First-principles data

Q: What does B3LYP give for InAl2GaAs2Sb2 in Cm?
A: The theoretical smallest valence-to-conduction band gap at the same k-point is 1.372 eV and the median photon energy hν for optical transitions is 4.580 eV.

Task: estimate the revPBE0 result for C4H12Br4FeAs in F-43m (sheared by +1.5% between the [001] and [110] axes).
Answer: highest spin moment of any atom 3.959 μB

Task: estimate the r²SCAN result for Ta4Ru2NiAl9 in P4mm.
Answer: lattice parameter along the a axis 3.902 Å, length of lattice vector c 15.89 Å, density 8.426 g/cc, mean nearest-neighbour (NN) spacing 2.720 Å, shortest Ta–X distance (X in the first shell) 2.648 Å and maximum distance from Ta to its first-shell neighbors 2.951 Å

Task: estimate the GGA-PBEsol result for 5H-BaCrO3 in P-3m1 (on the lattice of BaVO3).
Answer: DOS within ~0.4 eV of EF 0.478 states/eV per atom, spin polarization around the Fermi energy 82.12 % and highest spin moment of any atom 1.803 μB